* Ba$_{4}$SnS$_{5}$ [I4/m]: PET-OMat-S (machine-learned potential) Voigt–Reuss–Hill shear modulus 24.32 GPa, isotropic Young's modulus in the Voigt–Reuss–Hill (VRH) scheme 61.15 GPa, C$_{11}$ 86.77 GPa, C$_{12}$ 23.53 GPa, C$_{13}$ 15.82 GPa, C$_{33}$ 94.14 GPa
* HgTlCl [P4/nmm]: HSE06 (remark: doubtful: it includes the strain energy of another functional's geometry) enthalpy of formation -0.67 eV per atom
* Ti$_{2}$Cr$_{2}$C$_{3}$ [R$\bar{3}$m], (10$\bar{1}$1) facet, t$_{film}$ = 7.6 Å: r²SCAN calculated bandgap 0.00 eV
* Mg2HfO4 [I41/amd], neutral O vacancy, 28-atom cell: HSE06 calculated maximum gap around the Fermi energy 3.104 eV, calculated HOMO-LUMO energy gap ΔE$_{HL}$ 2.665 eV